Computed values

Within PET-MAD-S 1.6 (machine-learned potential), LiSbTe2 (R-3m) is found to have an energy of formation of -0.51 eV per atom.

HfPtS4 (P-4m2) was studied in GGA-PBEsol, where its energy of formation equals -0.56 eV per atom.

cubic barium metatitanate (relaxed from Pm-3m) was studied in GGA-PBE, where its energy of formation equals -3.07 eV per atom. When BaTiO3 (P4mm) is measured, the formation enthalpy is -3.4405 eV/atom (298 K).

Within DFT-LDA, orthorhombic NiGe (Pnma) is found to have an energy of formation of -0.40 eV per atom.

Within PET-OMat-S (machine-learned potential), Ba3NNa (P63/mmc) is found to have an energy of formation of -0.29 eV per atom.

ordered Ge0.5Si0.5O2 (P-6m2) was studied in SevenNet-0 (machine-learned potential), where its energy of formation equals -2.19 eV per atom.

K2NbO6Ta (P4mm) was studied in SevenNet-0+D3(BJ) (machine-learned potential), where its energy of formation equals -2.65 eV per atom.

Within GGA-PBEsol, lutetium orthoaluminate (C2/m) (remark: doubtful: it includes the strain energy of another functional's geometry) is found to have an energy of formation of -3.23 eV per atom.

GaInO6Sc2 (R-3) (R-3 ordering, 100% unlike pairs) was studied in MACE-MPA-0 (machine-learned potential), where its energy of formation equals -2.73 eV per atom.

Within GGA-PBE, GdHgAl (P63/mmc) is found to have an energy of formation of -0.46 eV per atom.

Within GGA-PBE, GeMo2Si7W2 (P4mm) is found to have an energy of formation of -0.35 eV per atom.

rock-salt titanium(III) nitride (Fm-3m) was studied in GGA-PBEsol, where its energy of formation equals -1.96 eV per atom. As measured, TiN (Fm-3m) has a formation enthalpy of -338 kJ/mol (cubic, 298 K).

Within GGA-PBEsol, Hf2Si4TaZr (Pmm2) is found to have an energy of formation of -0.50 eV per atom.

Within PET-OMat-S (machine-learned potential), C2FeMg2Ni4Rh (I4/mmm) is found to have an energy of formation of -0.17 eV per atom.

InO6Sr2Ta (C2/m) was studied in GGA-PBE, where its energy of formation equals -2.66 eV per atom.

Within GGA-PBEsol, O6SnSr2Ti (P4/mmm) is found to have an energy of formation of -2.75 eV per atom.

Within DFT-LDA, AlInRb2Se4 (I-42m) is found to have an energy of formation of -1.02 eV per atom.

C2HfSi (P63mc) was studied in GGA-PBEsol, where its energy of formation equals -0.06 eV per atom.

Mg4OSe3 (R3m) was studied in GGA-PBEsol, where its energy of formation equals -1.38 eV per atom.

Within PBE+U, Mn4O13Sn4 (F-43m) is found to have an energy of formation of -1.72 eV per atom.

Within PW91, Fe2CoPtNi4 (Pmmm) (remark: doubtful: it includes the strain energy of another functional's geometry) is found to have an energy of formation of -0.12 eV per atom.

ReS2Se2W (Pm) was studied in TPSS (remark: doubtful: it includes the strain energy of another functional's geometry), where its energy of formation equals -0.44 eV per atom.

Within WC, Ru2P (P-62m) (remark: doubtful: it includes the strain energy of another functional's geometry) is found to have an energy of formation of -0.38 eV per atom.

GeO8Si2Sn (Cmm2) was studied in RPBE+D3 (remark: doubtful: it includes the strain energy of another functional's geometry), where its energy of formation equals -1.93 eV per atom.

N2ScY (Cm) was studied in DFT-LDA (remark: doubtful: it includes the strain energy of another functional's geometry), where its energy of formation equals -2.20 eV per atom.

Within MACE-MPA-0 (machine-learned potential), AgMn6Ni (P4/mmm) is found to have an energy of formation of 0.18 eV per atom.

digold sulfide (Pn-3m) was studied in rSCAN (remark: doubtful: it includes the strain energy of another functional's geometry), where its energy of formation equals -0.09 eV per atom.

AlAsGaP (R3m) was studied in DFT-LDA, where its energy of formation equals -0.46 eV per atom.

Within r2SCAN+D3(BJ), ordered AlSe0.5S0.5 (R3m) is found to have an energy of formation of -0.92 eV per atom.

Within r2SCAN+rVV10, F4MnNa2 (I4/mmm) (remark: doubtful: it includes the strain energy of another functional's geometry) is found to have an energy of formation of -2.88 eV per atom.

Within GGA-PBE, PbCdSe2 (P3m1) (remark: doubtful: it includes the strain energy of another functional's geometry) is found to have an energy of formation of -0.48 eV per atom.

Within vdW-DF, NbSe2Te2Y (P-6m2) (remark: doubtful: it includes the strain energy of another functional's geometry) is found to have an energy of formation of -0.80 eV per atom.